compound; system; method; remark; valence band maximum below the vacuum level [eV]
SnZnCl6; two-dimensional (2D) nanosheet, with the lattice vectors of ZnGeCl6; HSE06@PBE; -; 8.81
PtZrS2Se2; two-dimensional (2D) nanosheet, +3% in-plane uniaxial strain perpendicular to the shortest lattice vector, other dimensions fixed; TPSS; doubtful; 5.51
V2Se3Te; two-dimensional (2D) nanosheet, +2.4% equibiaxial in-plane strain; DFT-PBE; doubtful; 5.20
HfS3; sheet, +2.4% biaxial strain in its plane; hybrid DFT (HSE06); -; 6.58
Ba3SnO4; sheet; HSE06@PBE; doubtful; 4.17
GaInSe2; two-dimensional (2D) nanosheet, +4% equibiaxial in-plane strain; DFT (LDA); doubtful; 5.90
ZrHfS4; two-dimensional (2D) nanosheet; DFT-PBEsol; -; 6.35
Sb2SeTe2; two-dimensional (2D) nanosheet, +1.5% equibiaxial in-plane strain; LAK; doubtful; 5.01
Mo2S3Se; two-dimensional (2D) nanosheet, +2.4% equibiaxial in-plane strain; DFT (r2SCAN); doubtful; 5.99
MoWSe4; two-dimensional (2D) nanosheet; PW91; -; 5.03
WAsBr; two-dimensional (2D) nanosheet, +0.5% equibiaxial in-plane strain; DFT-PBEsol; doubtful; 5.95
Sb2Se3 (antimony selenide); two-dimensional (2D) nanosheet; DFT-PBE; -; 5.22